Task: estimate the r2SCAN meta-GGA result for a complex of a Si atom occupying an Al lattice site and H at an interstitial site (Si_Al–H_i) in sapphire (aluminum(III) oxide) (spin state with total moment 0 μB for defect charge 0 and 1 μB for defect charge -1) (remark: this method missed its lab check).
Answer: (−/0) defect level above the top of the valence band 5.61 eV and (−/0) defect level below the bottom of the conduction band 1.54 eV